First-principles data

1. LiAsSe$_{2}$ (#8): AM05 hole mass (harmonic mean over directions) 0.256 m_e
2. PbSiGe$_{2}$ (#160): PBE+D3(BJ) (remark: doubtful: it includes the strain energy of another functional's geometry) formation energy 0.25 eV per atom
3. BaSrF$_{4}$ (#123), superlattice period 1 + 1: PET-MAD-S 1.6+D3(BJ) (machine-learned potential) formation energy -4.27 eV per atom
4. H2CaCdO2Cl2 (P3m1), 3 + 3 superlattice: PBE formation energy -1.62 eV per atom
5. InGaSe2, sheet: HSEsol calculated band gap 2.44 eV
6. Pd$_{2}$Fe$_{2}$CoPtNi$_{2}$ (#47), superlattice period 1 + 1: revPBE density of states within about 0.4 eV of the Fermi level 0.847 states/eV per atom, spin polarisation near the Fermi level -56.42 %, largest spin moment on one atom 3.164 μB
7. PdPtGeSi (Pm), 1 + 1 superlattice: MACE-MPA-0 (machine-learned potential) bulk modulus 145 GPa
8. MnFe$_{2}$Ni (#47): PBE spin polarisation near the Fermi level -13.04 %, largest spin moment on one atom 2.931 μB
9. thallium(I) oxide, 2D form, bilayer, parallel stacking, Tl over Tl: PBEsol ionization energy 4.65 eV
10. Pt$_{6}$SbAs (#129), superlattice period 2 + 2: PBE density 16.93 g/cm³, mean distance to the nearest neighbour 2.753 Å, lattice constant a 3.959 Å, lattice constant c 17.11 Å, mean distance from Sb to its 12 nearest neighbours 2.905 Å, mean distance from As to its 12 nearest neighbours 2.878 Å
11. Rh$_{2}$SiGe (#14), superlattice period 2 + 2: RPBE density of states within about 0.4 eV of the Fermi level 0.410 states/eV per atom
12. CoPtCu$_{2}$ (#99): PBE volume 12.8 Å³ per atom